First-principles data

| Formula | Space group | System | Theory | Result |
|---|---|---|---|---|
| HfTaTi2Si4 | Pmmm | - | PET-OMat-S (machine-learned potential) | min. optical phonon freq. at Γ (imag. as negative) -61.86 cm⁻¹ |
| LiAg2Al | P4/mmm | - | MACE-MPA-0 (machine-learned potential) | min. optical phonon freq. at Γ (imag. as negative) 78.47 cm⁻¹ |
| antimony telluride (Sb2Te3) | R-3m | +1.5% [11-20] uniaxial strain | PET-OMAD-S+D3(BJ) (machine-learned potential) | min. optical phonon freq. at Γ (imag. as negative) 57.94 cm⁻¹ |
| GaAlSbBi | P3m1 | - | PET-OMat-S (machine-learned potential) | min. optical phonon freq. at Γ (imag. as negative) 35.70 cm⁻¹ |
| MgZnO2 | P-4m2 | at 8 gigapascals | DFT (PBEsol) | min. optical phonon freq. at Γ (imag. as negative) 175.7 cm⁻¹; ⟨ε∞⟩ 3.727; polarization-averaged long-wavelength refractive index 1.931; birefringence (ne − no) -0.026 |
| Mn6SnBi | P-6m2 | - | PET-OMat-S (machine-learned potential) | min. optical phonon freq. at Γ (imag. as negative) 104.1 cm⁻¹ |
| Rb5PBr2 | P4/mmm | - | PET-MAD-S 1.6+D3(BJ) (machine-learned potential) | min. optical phonon freq. at Γ (imag. as negative) -32.88 cm⁻¹ |
| wurtzite silicon carbide | - | under uniaxial strain of -1.5% in the [0001] direction, other dimensions fixed | PET-OMAD-S (machine-learned potential) | min. optical phonon freq. at Γ (imag. as negative) 252.5 cm⁻¹ |
| Pb3Si5 | Amm2 | on the lattice of Sn3Si5 | DFT (PBEsol) | min. optical phonon freq. at Γ (imag. as negative) -39.42 cm⁻¹ |
| copper monotelluride (CuTe) | - | isolated sheet, ε_biax = +1.5% in plane | PET-OMat-S (machine-learned potential) | min. optical phonon freq. at Γ (imag. as negative) 67.25 cm⁻¹ |
| Al3InP4 | P-43m | - | GFN1-xTB (tight binding) | min. optical phonon freq. at Γ (imag. as negative) 78.93 cm⁻¹ |
| Y2PtZn | P4/mmm | ε_biax = +0.5% in the (001) plane | SevenNet-l3i5 (machine-learned potential) | min. optical phonon freq. at Γ (imag. as negative) 67.30 cm⁻¹ |